Simulation summary

rev-vdW-DF2 run on IrF(ads) on F-precovered Ir(211) with an F areal density of 5.5 × 10^14 cm⁻², 1.09 nm² surface supercell finished: shortest bond between an Ir atom of the adsorbate and an Ir atom of the surface = 2.56 Å, internal Ir-F bond length of the adsorbate = 1.87 Å